Calculated properties

| formula | space group | functional | remark | E_mix (ref. CsF and CsI, both Fm-3m) [meV atom⁻¹] |
|---|---|---|---|---|
| Cs2IF | P4/mmm | r2SCAN | doubtful: the cell and its end members may not have kept one structure | 253.0 |